DFT results

At the N12 level, NiSbTe (Pmn21) shows a computed band gap Eg of 0.0 eV.
At the MACE-MPA-0 (machine-learned potential) level, RuCu3Al4 (P4/mmm) (remark: without LO-TO splitting) shows a highest-frequency Γ mode without LO–TO splitting of 347 cm⁻¹.